Calculated properties

crystal; symmetry; system; functional; remark; result
vanadium mononitride (VN); P-6m2; point defect Sn_N; optB86b-vdW on r2SCAN geometries; not checked against measurements; defect formation energy of dissolved Sn, chemical potentials set by bulk Sn and N2 12.50 eV
c-silicon; -; S_Si–Pt_Si, overall spin moment 0 μB when the defect charge is +2, 1 μB when it is +1; r²SCAN; -; "ΔQ in the one-dimensional configuration coordinate diagram (+2/+1) 1.31 amu^½ Å; max. atomic displacement, +2/+1 0.09 angstrom"
hydroxylated wurtzite ZnO(0001), with 5.6 bridging OH per nm²; -; reaction OH* + NH3 → NH2* + H2O (surface group's replacement), 1.08 nm² cell; RPBE//r2SCAN+rVV10; "not checked against measurements; the polar slab has an unscreened field; the product isn't quite the equation's"; "ΔE_rxn from the separated reactants to the separated products 0.37 eV; reaction energy to the adsorbed product state, referenced to the separated reactants, before desorption -0.28 eV; desorption energy of the gaseous product 0.65 eV"
a Si vacancy near the interface of SiO2 on 4H-SiC(11-20); -; 0.7 Å into the 4H-SiC from interface 2, at a site bonded to 3 C + 1 O; HSE06; "one site in one model; a metastable level; the defect moves or rebonds away from this site; includes a wider rearrangement of the stack; its rebonding leaves an atom further out short of a bond; a broken-symmetry spin state; this method missed its lab check; includes rebonding"; "ε_vert(+1 → 0) − E_VBM of 4H-SiC 3.50 eV; relaxation energy after the vertical transition from charge +1 to 0 0.57 eV; ΔQ = (Σ mi ΔR_i²)^½ between charge states +1 and 0 21.6 amu^½ Å"
Ni2Al3; P-3m1; (11-20) surface, D513 structure, 16.0 Å slab, relaxed in the 1×1 cell, cut between atomic planes 2.00 Å apart, with Ni and Al outermost on both sides, for the Al atom 2.01 Å below the outermost atom; r²SCAN; -; "outward displacement from the ideal bulk position 0.03 angstrom; lateral displacement relative to the bulk-terminated position 0.00 angstrom; Bader charge 1.75 e; d_min(Al-Ni) 2.431 angstrom"
Ga on Si's site near the interface of Si3N4 on the polar faces of Al0.25Ga0.75N; -; 2.8 Å into the amorphous Si3N4 from interface 2, the N face, (000-1), of Al0.25Ga0.75N against Si3N4, at a site bonded to 4 N; TASK; "one site in one model; one charge is only metastable; not converged with the cell's size; the same calculation in HSE06 missed its lab check"; "-1/-2 CTL relative to the Al0.25Ga0.75N VBM 4.82 eV; -2/-3 CTL relative to the Al0.25Ga0.75N VBM 4.03 eV"
rutile SnO2; P42/mnm; Nb on Sn's site, in its lowest form at each charge; DD-r2SCAN; not checked against measurements; "lowest principal elastic dipole moment at charge +1 and EF = Ev (positive sign: defect expands the lattice) -5.1 eV; median eigenvalue of Pij for q = +1 and EF = Ev (positive = lattice expansion) -3.7 eV; largest principal value of the elastic dipole tensor in charge state +1 with the Fermi level at the VBM (positive for lattice expansion) -0.5 eV"
ferroelectric Pca2_1 Hf0.5Zr0.5O2(001) film sandwiched between N-terminated TiN(111) electrodes under short-circuit conditions; -; 8 cation planes thick, ordered alloy, rock-salt TiN strained to fit the film, abrupt single-domain model, polarization counted from cubic fluorite, with 1 O added for each outermost cation at its top interface, polarized away from the top interface, planes counted from the interface that the polarization points away from; r2SCAN+rVV10; "not checked against measurements; an electrode reconstructed"; "average cation Bader charge in cation layer 7 2.67 e; average cation Bader charge in cation layer 8 2.60 e"